Calculated properties

When the band of the rock of CH3 bonded to C (mixed with the N-C stretch of CH2 bonded to C and N; C-C stretch of CH3 bonded to C; the lower in wavenumber of 2 such; one mode per cell) at the reacting site before the step O-H* + (O)2Hf(NEtMe)2* → (O)3Hf(NEtMe)* + HNEtMe (earlier: Hf(NEtMe)4 binds at O-H and loses NEtMe as HNEtMe, then the grafted group loses NEtMe as HNEtMe to another O-H) on amorphous SiO2 with 4.1 OH per nm² (1.5 nm² cell) is calculated with rev-vdW-DF2 (remark: such values missed their lab check in r2SCAN+rVV10; one small patch, and a learned potential made the glass), the harmonic vibrational wavenumber ν̃ is 864 cm^-1.

We ran r2SCAN+rVV10 on the band of the antisymmetric Si-C stretch of CH3 bonded to Si (mixed with the rock of CH3 bonded to Si; one mode per cell) at the reacting site after the step O-H* + SiMe3(NMe2) → O-SiMe3* + HNMe2 on β-Si3N4(0001) with 6.0 OH and 6.0 NH per nm² (1.5 nm² cell) (remark: such values missed their lab check in r2SCAN+rVV10; the product may have lower forms) and found that its harmonic vibrational wavenumber ν̃ is 692 cm^-1 and its harmonic frequency with H replaced by D is 558 cm^-1.